Simulation summary

When cobalt monosilicide (P6_3/mmc) is calculated with PET-OMat-S (machine-learned potential), the structural energy difference relative to the P213 form is 680.6 meV atom⁻¹.